crystal	space group	functional	remark	result
LiSmSn	No. 186	DFT (r2SCAN)	-	11 component of the elastic stiffness tensor in Voigt notation 114 GPa; 12 component of the elastic stiffness tensor in Voigt notation 24.2 GPa; 13 component of the elastic stiffness tensor in Voigt notation 30.1 GPa; 33 component of the elastic stiffness tensor in Voigt notation 95.7 GPa; 44 component of the elastic stiffness tensor in Voigt notation 49.9 GPa
HfMoN2	No. 62	DFT (r2SCAN)	-	11 component of the elastic stiffness tensor in Voigt notation 555 GPa; 12 component of the elastic stiffness tensor in Voigt notation 128 GPa; 13 component of the elastic stiffness tensor in Voigt notation 220 GPa; 22 component of the elastic stiffness tensor in Voigt notation 569 GPa; 23 component of the elastic stiffness tensor in Voigt notation 206 GPa; 33 component of the elastic stiffness tensor in Voigt notation 530 GPa
C2H14N6O6P2Zn	No. 43	r2SCAN+rVV10	-	11 component of the elastic stiffness tensor in Voigt notation 30.9 GPa; 12 component of the elastic stiffness tensor in Voigt notation 27.1 GPa; 13 component of the elastic stiffness tensor in Voigt notation 27.0 GPa; 22 component of the elastic stiffness tensor in Voigt notation 43.3 GPa; 23 component of the elastic stiffness tensor in Voigt notation 26.9 GPa; 33 component of the elastic stiffness tensor in Voigt notation 53.2 GPa
F3InMn	No. 40	r2SCAN+U	elastically unstable	11 component of the elastic stiffness tensor in Voigt notation 59.9 GPa; 12 component of the elastic stiffness tensor in Voigt notation 12.6 GPa; 13 component of the elastic stiffness tensor in Voigt notation 14.2 GPa; 22 component of the elastic stiffness tensor in Voigt notation 18.9 GPa; 23 component of the elastic stiffness tensor in Voigt notation 6.7 GPa; 33 component of the elastic stiffness tensor in Voigt notation 17.4 GPa
Au5Zn	Cmmm	DFT (r2SCAN)	-	44 component of the elastic stiffness tensor in Voigt notation 20.2 GPa; 55 component of the elastic stiffness tensor in Voigt notation 28.7 GPa; 66 component of the elastic stiffness tensor in Voigt notation 31.4 GPa
GaMg5	No. 65	DFT (r2SCAN)	-	44 component of the elastic stiffness tensor in Voigt notation 28.7 GPa; 55 component of the elastic stiffness tensor in Voigt notation 27.8 GPa; 66 component of the elastic stiffness tensor in Voigt notation 26.6 GPa
Ga3Zn5	No. 65	DFT (r2SCAN)	elastically unstable	11 component of the elastic stiffness tensor in Voigt notation 149 GPa; 12 component of the elastic stiffness tensor in Voigt notation 47.7 GPa; 13 component of the elastic stiffness tensor in Voigt notation 45.6 GPa; 22 component of the elastic stiffness tensor in Voigt notation 143 GPa; 23 component of the elastic stiffness tensor in Voigt notation 43.5 GPa; 33 component of the elastic stiffness tensor in Voigt notation 140 GPa
MgP6Zr5	No. 12	DFT (r2SCAN)	-	46 component of the elastic stiffness tensor in Voigt notation 34.1 GPa
Ca2SSb2Sr2	No. 139	r2SCAN+rVV10	-	11 component of the elastic stiffness tensor in Voigt notation 102 GPa; 12 component of the elastic stiffness tensor in Voigt notation 9.4 GPa; 13 component of the elastic stiffness tensor in Voigt notation 14.2 GPa; 33 component of the elastic stiffness tensor in Voigt notation 97.1 GPa; 44 component of the elastic stiffness tensor in Voigt notation 20.4 GPa; 66 component of the elastic stiffness tensor in Voigt notation 22.0 GPa
AlErPt	No. 62	DFT (r2SCAN)	-	11 component of the elastic stiffness tensor in Voigt notation 177 GPa; 12 component of the elastic stiffness tensor in Voigt notation 92.4 GPa; 13 component of the elastic stiffness tensor in Voigt notation 98.7 GPa; 22 component of the elastic stiffness tensor in Voigt notation 203 GPa; 23 component of the elastic stiffness tensor in Voigt notation 100 GPa; 33 component of the elastic stiffness tensor in Voigt notation 185 GPa
TbPtIn	P-62m	DFT (r2SCAN)	-	11 component of the elastic stiffness tensor in Voigt notation 158 GPa; 12 component of the elastic stiffness tensor in Voigt notation 91.3 GPa; 13 component of the elastic stiffness tensor in Voigt notation 96.0 GPa; 33 component of the elastic stiffness tensor in Voigt notation 121 GPa; 44 component of the elastic stiffness tensor in Voigt notation 50.8 GPa
LaRbSe2	No. 166	r2SCAN+rVV10	-	11 component of the elastic stiffness tensor in Voigt notation 70.8 GPa; 12 component of the elastic stiffness tensor in Voigt notation 21.3 GPa; 13 component of the elastic stiffness tensor in Voigt notation 22.8 GPa; 33 component of the elastic stiffness tensor in Voigt notation 54.7 GPa; 44 component of the elastic stiffness tensor in Voigt notation 22.8 GPa; 14 component of the elastic stiffness tensor in Voigt notation 8.9 GPa